Computed values

Task: estimate the r2SCAN+D3(BJ) result for ordered TiS0.8Se1.2 (space group Cm) (Cm ordering, 50% unlike pairs).
Answer: calculated energy band gap 0.00 eV

Q: What does DFT-HSE06 give for MnFe4Pt3 (space group Pm) (+1% biaxial strain in the (001) plane)?
A: The calculated energy band gap is 0.00 eV.

Q: What does r2SCAN+SOC give for La2Zn2Cu (space group C2/m)?
A: The calculated energy band gap is 0.00 eV.

Task: estimate the DFT-PBEsol result for BaMnCO3F2 (space group P63/m) (magnetic ordering: ferromagnetic).
Answer: calculated energy band gap 2.03 eV

Task: estimate the TM result for La2CdPtO6 (space group R-3).
Answer: calculated energy band gap 2.02 eV

Q: What does DFT-r2SCAN give for In5GaSb6 (space group P3m1) (at 2 GPa)?
A: The calculated energy band gap is 0.00 eV.

Q: What does PBEsol+DMFT give for NdRh6Ge4 (space group P-6m2) (remark: 4f levels left out)?
A: The calculated energy band gap is 0.00 eV.

Q: What does DFT-r2SCAN give for Al4BAs5 (space group I-4m2) (using the Al4BP5 cell parameters)?
A: The calculated energy band gap is 1.00 eV.

Q: What does optB86b-vdW give for Au4AgGa (space group Cmmm)?
A: The calculated energy band gap is 0.00 eV.

Q: What does rev-vdW-DF2 give for Pb2CdBr6 (space group P-31m) (under uniaxial strain of -0.5% in the [11-20] direction)?
A: The calculated energy band gap is 2.71 eV.

Q: What does DFT-PBEsol give for Rb2MnBr4 (space group Fmmm) (under uniaxial strain of +1% in the [001] direction)?
A: The calculated energy band gap is 2.03 eV.

Task: estimate the QSGW result for B1 ZnO.
Answer: calculated energy band gap 3.56 eV
Experimentally, ZnO (phase not stated) has a band gap of 3.4 eV (Zn-excess phosphor).

Q: What does BEEF-vdW give for Cu2ZnGeSe4 (space group Pmn21)?
A: The calculated energy band gap is 0.00 eV.
Experimentally, Cu2ZnGeSe4 (phase not stated) has a band gap of 1.57 eV (300 K, direct, average or recommended value).

Q: What does mTASK give for V4MnRu (space group P4/mmm)?
A: The calculated energy band gap is 0.00 eV.

Task: estimate the optB88-vdW result for TaSe5 (space group Cmcm) (+1% biaxial strain in the (100) plane, other dimensions held).
Answer: calculated energy band gap 0.00 eV

Task: estimate the DSH result for C5H10CdN4O4S2 (space group P212121).
Answer: calculated energy band gap 6.96 eV

Q: What does DFT-r2SCAN give for ordered Al2Sn0.5Si0.5S (space group I-4)?
A: The calculated energy band gap is 1.03 eV.

Q: What does DFT-r2SCAN give for V2PdAg (space group P4/mmm)?
A: The calculated energy band gap is 0.00 eV.

Task: estimate the rMS-RPBEl result for ScPS4 (space group P-1).
Answer: calculated energy band gap 2.09 eV

Task: estimate the DFT-PBEsol result for LaCoPtSi2 (space group P4/nmm) (using the LaIrPtSi2 cell parameters).
Answer: calculated energy band gap 0.00 eV

Q: What does HISS give for ordered SrNi2Mg1.5Zn1.5 (space group P2/m)?
A: The calculated energy band gap is 0.00 eV.

Q: What does B1WC give for MgZnPbTiO6 (space group R3)?
A: The calculated energy band gap is 3.13 eV.

Q: What does DFT-r2SCAN give for ZrFeH (space group Pmma)?
A: The calculated energy band gap is 0.00 eV.

Q: What does rSCAN give for HgPd2Ag (space group Fm-3m)?
A: The calculated energy band gap is 0.00 eV.